First-principles data

amorphous HfO₂ with a surface OH density of 6.7 nm⁻², Cl atom (bonded to Si; accepting an H bond from O; one of 3 alike) of intact adsorbed SiCl4, coverage 0.84 per nm² by r2SCAN on r2SCAN+rVV10 geometries (remark: one small patch, and a learned potential made the glass; at best metastable, as a reacted form is lower) -> Q_Bader of Cl (ground state) -0.74 e, QTAIM charge of Cl in the presence of the core hole, including the hole's charge 0.01 e, core-hole-induced increase in the adsorbate's Bader electron count (overestimates CT) 0.15, spread of the Cl 2p3/2 initial-state shifts across like atoms (highest minus lowest) 0.25 eV
OH-terminated amorphous Al₂O₃ (7.2 OH nm⁻²), reaction acetone → C3H5O* + H* (as an enolate), 1.11 nm² cell by optB88-vdW//r2SCAN+rVV10 (remark: r2SCAN+rVV10 missed its lab check on barriers; a lower path may exist; includes a surface proton's move; one patch of a glass that a learned potential made; other bonds change too; the slab has a lower form) -> Ea from the adsorbed state 1.13 eV